DFT results

* NiCoPd2 [C2/m]: r2SCAN mean atomic volume 13.2 Å³ per atom